Computed values

compound & symmetry & case & method & remark & result \\
\hline
HfZr5Au2N2 & I4/mmm & - & PET-OMat-S (machine-learned potential) & doubtful: the cell and its end members may not have kept one structure & mixing enthalpy with respect to Pm$\bar{3}$m Hf$_{3}$AuN and Pm$\bar{3}$m Zr$_{3}$AuN -2.095 meV/atom \\
W$_{2}$MoS$_{6}$ & P1, No. 1 & sulfur-site chlorine (site 5 of 6), 1 in 24 & r2SCAN+D3(BJ) & - & total spin magnetic moment of the cell 1 Bohr magnetons; max. atomic spin moment m$_{s}$ 0.347 Bohr magnetons \\
Sc$_{3}$Ru$_{2}$Co(110) surface & P4/mmm, No. 123 & 8.9 Å film & PBEsol & - & surface energy per unit area 2.08 J/m^2 \\
Nb2VW9 & Immm & - & PET-OMAD-S (machine-learned potential) & - & K$_{0}$ 261 GPa \\
HfPd$_{2}$Au$_{6}$ & - & thin (100)-oriented layer, about 12 Å thick (on the ordered crystal's own axes), with Hg for the outermost Au & r2SCAN & - & calculated electronic band gap 0.00 eV \\
Si$_{2}$CGe(010) surface & Cm, No. 8 & 6.6 Å film & r2SCAN & - & surface energy per unit area 1.26 J/m^2 \\
TiSe$_{3}$ (titanium triselenide) & P2$_{1}$/m, No. 11 & selenium-site tellurium (site 3 of 3), 1 in 24 & LDA & doubtful: it includes the strain energy of another functional's geometry & ΔE$_{sub}$ 0.66 eV \\
La$_{4}$SnSe$_{3}$(100) surface & I4/mmm, No. 139 & 15.4 Å film & r2SCAN+SOC & doubtful: it includes the strain energy of another functional's geometry & surface energy per unit area 0.56 J/m^2 \\
Sr$_{2}$Sn$_{3}$O$_{8}$(110) surface & C2/m, No. 12 & 11.1 Å film & HISS & - & calculated minimum direct energy gap 4.511 eV \\
Si$_{6}$CGe$_{5}$ & C222, No. 21 & - & LDA & - & calculated ε(lowest unoccupied) − ε(highest occupied) 0.000 eV \\
InBr2 & Pnna & (001) surface, 10.3 Å film & MS1 & doubtful: it includes the strain energy of another functional's geometry & surface energy per unit area 0.03 J/m^2 \\
InAlS$_{3}$ & Cmc2$_{1}$, No. 36 & isolated sheet, 1 layer & HSE06+D3 & - & cleavage energy E$_{cl}$ 0.21 J/m^2 \\
CuSbF$_{6}$ (cuprous hexafluoroantimonate) & R$\bar{3}$, No. 148 & - & PBEsol & doubtful: it relaxed to a cell whose proportions differ from the given one's by over 8% & mean density of states in a window of roughly ±0.4 eV centred on E$_{F}$ 0.321 states/eV per atom; spin polarisation of the electronic states near the Fermi level -31.05 %; max. atomic spin moment m$_{s}$ 0.161 Bohr magnetons \\
ScInGaN$_{3}$ & C2, No. 5 & neutral indium monovacancy (site 1 of 2), 36-atom cell & AM05 & - & calculated largest energy gap near the Fermi level 1.875 eV; calculated ε(lowest unoccupied) − ε(highest occupied) 0.000 eV \\
HfTiNbTe$_{6}$ & Cm, No. 8 & - & LDA & doubtful: it includes the strain energy of another functional's geometry & mixing enthalpy with respect to C2/m Hf$_{2}$NbTe$_{6}$ and C2/m Ti$_{2}$NbTe$_{6}$ 3.414 meV/atom \\
Ru$_{5}$Pt$_{4}$(110) surface & I4/mmm, No. 139 & 11.5 Å film & HSE06 & doubtful: it includes the strain energy of another functional's geometry & surface energy per unit area 2.44 J/m^2 \\
Au5Al & - & (10-10) film, about 13 Å thick ({11-20} on the underlying hexagonal axes), with Ag for the outermost Au & r2SCAN & - & calculated electronic band gap 0.00 eV \\
TiSn3S5Se3 & P1 & neutral Sn vacancy (site 1 of 3), 24-atom cell, from the pure elements & r2SCAN+D3(BJ) & - & E$_{f}$ 3.35 eV \\
BaIrIn2 & R3m & - & HSE06 & - & calculated electronic band gap 0.00 eV \\
Ti$_{2}$N (dititanium nitride) & P$\bar{3}$m1, No. 164 & neutral titanium monovacancy, 27-atom cell & PBEsol & - & mean density of states in a window of roughly ±0.4 eV centred on E$_{F}$ 0.805 states/eV per atom \\
La$_{3}$Ga$_{2}$Ge$_{4}$(010) surface & C2/m, No. 12 & 8.5 Å film & r2SCAN+SOC & - & workfunction 3.73 eV \\
CaRu$_{6}$P$_{4}$ & P$\bar{6}$m2, No. 187 & neutral ruthenium monovacancy (4-fold site), 33-atom cell, from the pure elements & LAK & doubtful: it includes the strain energy of another functional's geometry & E$_{f}$ 0.85 eV \\
gamma-lead tetragermanate & - & neutral germanium monovacancy (site 1 of 3), 28-atom cell, from the pure elements & PBEsol & - & E$_{f}$ 11.08 eV \\
Y4PdZn2Al & R-3m & (10-10) surface, 7.2 Å film & HSE06 & doubtful: it includes the strain energy of another functional's geometry & surface energy per unit area 1.26 J/m^2 \\
Ga$_{3}$AlSe$_{4}$ & P3m1, No. 156 & aluminum-site indium (site 2 of 2), 25% In & LC-ωPBE & - & calculated largest energy gap near the Fermi level 5.876 eV; calculated ε(lowest unoccupied) − ε(highest occupied) 5.876 eV \\
IrPtGe$_{4}$ & - & thin (110)-oriented layer, about 8 Å thick, with Ru for the outermost Ir & PBEsol & - & workfunction 4.71 eV \\
FeTa$_{2}$S$_{6}$ & Cm, No. 8 & - & BEEF-vdW & doubtful & m$_{e}$* 1.53 m0 \\
HfNbTi$_{3}$C$_{5}$ & I4mm, No. 107 & neutral carbon monovacancy (next to 6 Ti), 50-atom cell & HSE06 & - & mean density of states in a window of roughly ±0.4 eV centred on E$_{F}$ 0.177 states/eV per atom \\
Mn$_{3}$Co$_{2}$ & - & thin (001)-oriented layer, about 9 Å thick ({11-21} on the underlying hexagonal axes), with Ni for the outermost Co & BEEF-vdW & doubtful & mean density of states in a window of roughly ±0.2 eV centred on E$_{F}$ 1.232 states/eV per atom; spin polarisation of the electronic states near the Fermi level -4.08 %; max. atomic spin moment m$_{s}$ 3.486 Bohr magnetons \\
SnGeBi$_{4}$Te$_{8}$ & - & bismuth-site antimony (site 1 of 2) in a sheet, 25% Sb & HSE06 & - & electron affinity (EA) 4.17 eV \\
Sc$_{9}$NbGe$_{6}$ & P1, No. 1 & middle pair & PBEsol & - & pair interaction energy (negative = attractive) 0.035 eV \\
Cu2HfSSe2 & P-1 & neutral Se vacancy (4-fold site), 24-atom cell & HSE06 & - & mean radial shift ⟨Δr⟩ of the defect's first neighbours (negative if inward) -0.540 Å; largest host-atom relaxation distance 2.178 Å \\